When C$_{17}$H$_{14}$O$_7$ (P-1, triclinic) is calculated with HSE06 hybrid DFT, the computed E$_g$ is 2.7 eV.
We ran HSE06 hybrid DFT on tetragonal TlCuMnS2 (I-4m2) and found that its computed E$_g$ is 2.1 eV.